First-principles data

## bare Ir(111), Cl atom (bonded to P; one of 3 alike) of intact adsorbed PCl3, coverage 0.98 per nm²
RPBE ΔSCF on r2SCAN+rVV10 geometries results
remark: its lab check passed, but had no case like this; at best metastable, as a reacted form is lower
core-level Cl 2p3/2 binding energy (from the Fermi level, calibrated to one measured line): 199.16 eV

## bare monoclinic ZrO2(-111), Cl atom (bonded to B, and to Zr of the surface; one of 2 alike) of intact adsorbed BCl3, coverage 0.75 per nm²
HSE06 ΔSCF on r2SCAN+rVV10 geometries results
remark: its lab check passed, but had no case like this
core-level Cl 2p3/2 binding energy (from the vacuum level of the adsorbate-free surface, calibrated to one measured line): 204.01 eV

## α-quartz SiO2(10-10) surface with vicinal silanols at 7.6 per square nanometre, Cl atom (bonded to Zr; one of 4 alike) of intact adsorbed ZrCl4, coverage 0.76 × 10¹⁴ cm⁻²
r2SCAN ΔSCF on r2SCAN+rVV10 geometries results
remark: its lab check passed, but had no case like this
core-level Cl 2p3/2 binding energy (from the vacuum level of the adsorbate-free surface, calibrated to one measured line): 204.76 eV

## hydroxylated (-111) surface of monoclinic HfO2 with 2.3 terminal and 2.3 bridging OH groups per nm², Cl atom (in C2H6ClSi; bonded to Si, and to Hf of the surface) of reacted SiMe2Cl2 (split into C2H6ClSi (on Hf and O) and Cl (on Hf)), coverage 0.76 × 10¹⁴ cm⁻²
PBEsol ΔSCF on r2SCAN+rVV10 geometries results
remark: its lab check passed, but had no case like this; other products may be lower
core-level Cl 2p3/2 binding energy (from the vacuum level of the adsorbate-free surface, calibrated to one measured line): 204.76 eV

## β-Si3N4(0001) with 6.0 OH and 6.0 NH per nm², Cl atom (bonded to Si; one of 5 alike) of intact adsorbed Si2Cl6, coverage 0.67 per nm²
r2SCAN ΔSCF on r2SCAN+rVV10 geometries results
remark: its lab check passed, but had no case like this; the surface is metastable, as it has a lower form; partly dissociated, with a bond stretched by over 18%; a bond of the surface opens
core-level Cl 2p3/2 binding energy (from the vacuum level of the adsorbate-free surface, calibrated to one measured line): 205.27 eV

## pristine tantalum (110) substrate, Cl atom (bonded to 3 Ta of the surface; one of 3 alike) of reacted WCl5 (split into ClW (on Ta) and 4 × Cl (on Ta)), coverage 0.81 × 10¹⁴ cm⁻²
PBEsol ΔSCF on r2SCAN+rVV10 geometries results
remark: its lab check passed, but had no case like this; other products may be lower
core-level Cl 2p3/2 binding energy (from the Fermi level, calibrated to one measured line): 199.65 eV

## OH/H2O-terminated AlN(0001) (3:1, one adsorbate on each top Al atom), Cl atom (no bond to the surface; accepting 3 H bonds from O) of reacted HCl (split into Cl (with no bond to the surface) and H (on O)), coverage 1.00 × 10¹⁴ cm⁻²
PBEsol ΔSCF on r2SCAN+rVV10 geometries results
remark: its lab check passed, but had no case like this; the slab has an unscreened polarization field; the surface is metastable, as it has a lower form; the slab's own field lowers the top's lines by roughly 0.55 eV against the substrate's; other products may be lower
core-level Cl 2p3/2 binding energy (from the vacuum level of the adsorbate-free surface, calibrated to one measured line): 202.71 eV

## pristine tungsten (110) substrate, Cl atom (in Cl3W; bonded to W, and to 2 W of the surface) of the adsorbed product of the step WCl4* → WCl3* + Cl* (earlier: WCl5 dissociates at its bond to Cl), coverage 0.88 × 10¹⁴ cm⁻²
r2SCAN ΔSCF on r2SCAN+rVV10 geometries results
remark: its lab check passed, but had no case like this; the product may have lower forms
core-level Cl 2p3/2 binding energy (from the Fermi level, calibrated to one measured line): 199.49 eV

## pristine surface of amorphous Al2O3, Cl atom (bonded to Al of the surface) of reacted SiMe3Cl (split into C3H9Si (on O) and Cl (on Al)), coverage 0.90 × 10¹⁴ cm⁻²
r2SCAN ΔSCF on r2SCAN+rVV10 geometries results
remark: its lab check passed, but had no case like this; one small patch, and a learned potential made the glass; other products may be lower
core-level Cl 2p3/2 binding energy (from the vacuum level of the adsorbate-free surface, calibrated to one measured line): 204.41 eV

## bare β-Ga2O3(010), Cl atom (in CH3AlCl; bonded to Al, and to Ga of the surface) of reacted AlMe2Cl (split into CH3AlCl (on Ga and O) and CH3 (on Ga)), coverage 0.73 per nm²
PBEsol ΔSCF on r2SCAN+rVV10 geometries results
remark: its lab check passed, but had no case like this; the surface is metastable, as it has a lower form; other products may be lower
core-level Cl 2p3/2 binding energy (from the vacuum level of the adsorbate-free surface, calibrated to one measured line): 205.82 eV

## bare (111) surface of cubic bixbyite In2O3, Cl atom (in Cl3Zr; bonded to Zr, and to In of the surface; one of 2 alike) of reacted ZrCl4 (split into Cl3Zr (on In and O) and Cl (on In)), coverage 0.56 × 10¹⁴ cm⁻²
r2SCAN ΔSCF on r2SCAN+rVV10 geometries results
remark: its lab check passed, but had no case like this; other products may be lower
core-level Cl 2p3/2 binding energy (from the vacuum level of the adsorbate-free surface, calibrated to one measured line): 203.79 eV

## adsorbate-free Ge(100) with buckled Ge-Ge dimers in a p(2×2) arrangement, Cl atom (bonded to Ta, and to Ge of the surface) of intact adsorbed TaCl5, coverage 0.78 × 10¹⁴ cm⁻²
r2SCAN ΔSCF on r2SCAN+rVV10 geometries results
remark: its lab check passed, but had no case like this
core-level Cl 2p3/2 binding energy (from the vacuum level of the adsorbate-free surface, calibrated to one measured line): 203.66 eV

## buckled-dimer Si0.5Ge0.5(100)p(2×2) surface without adsorbates, Cl atom (bonded to Si, and to Si of the surface) of intact adsorbed Si2Cl6, coverage 0.82 × 10¹⁴ cm⁻²
HSE06 ΔSCF on r2SCAN+rVV10 geometries results
remark: its lab check passed, but had no case like this; one random arrangement of the alloy; at best metastable, as a reacted form is lower
core-level Cl 2p3/2 binding energy (from the vacuum level of the adsorbate-free surface, calibrated to one measured line): 204.64 eV

## CoSi2(111) (bare, Si-Co-Si termination), Cl atom (in Cl5W; bonded to W; Cl-W 2.27 Å; one of 2 alike) of reacted WCl6 (split into Cl5W (on Co and Si) and Cl (on Si)), coverage 0.91 × 10¹⁴ cm⁻²
RPBE ΔSCF on r2SCAN+rVV10 geometries results
remark: its lab check passed, but had no case like this; other products may be lower
core-level Cl 2p3/2 binding energy (from the Fermi level, calibrated to one measured line): 198.07 eV